Computed values

Crystal & Symmetry & Method & Result \\
\hline
magnesium titanium carbide (Mg₂Ti₅C₃) & R-3m & r2SCAN & mean imaginary dielectric constant ε₂ due to interband transitions at wavelengths of 800 to 2500 nm 26 \\
C8H9N3 & P21/c & r2SCAN+rVV10 & formation energy per atom -0.1 eV atom⁻¹ \\
Fe-Rh compound Fe₂Rh & I4/mmm & r2SCAN & average Bader volume per Fe atom 11.1 Å3; average Bader volume per Rh atom 16.3 Å3 \\
TiP₂O₇ & P2₁/c & r2SCAN & volume per atom 13 Å^3/atom \\